First-principles data

compound & symmetry & case & method & remark & result \\
\hline
PdSrTe & I4_1md & (110)-oriented surface, t_film = 14.1 Å & optB88-vdW & doubtful: it includes the strain energy of another functional's geometry & surface energy 0.63 J/m² \\
Pb8SSe6Te & Cmmm & Sb substituting for Se (site 2 of 2), 1 in 12 & r²SCAN+rVV10 & doubtful & net spin moment of the cell 0.333 μB; largest spin moment on one atom 0.102 μB \\
TiPt8 & - & (100) film, about 8 Å thick & HSE06 & - & density of states within about 0.2 eV of the Fermi level 0.756 states/eV per atom \\
layered perovskite VSr2O4 & - & scandium substitutional on vanadium (Sc_V), substituted fraction x = 1/5 & r2SCAN & - & density of states within about 0.4 eV of the Fermi level 0.188 states/eV per atom; spin polarisation near the Fermi level 92.47 %; net spin moment of the cell 3 μB; largest spin moment on one atom 0.637 μB \\
Cr3Se4 & P-1 & titanium substitutional on chromium (Ti_Cr) (site 1 of 2), substituted fraction x = 1/12 & PET-OMat-S (machine-learned potential) & doubtful & substitution energy -1.38 eV \\
La2MgCa & P4/mmm & - & AM05 & - & density of states within about 0.4 eV of the Fermi level 1.278 states/eV per atom \\
Ti6CSb & R-3 & arsenic substitutional on antimony (As_Sb), substituted fraction x = 1/4 & HSE06 & - & substitution energy -0.30 eV \\
SmPdZn & P-62m & (10-10) surface, 6.2 Å film & PBEsol & doubtful & density of states within about 0.2 eV of the Fermi level 3.560 states/eV per atom \\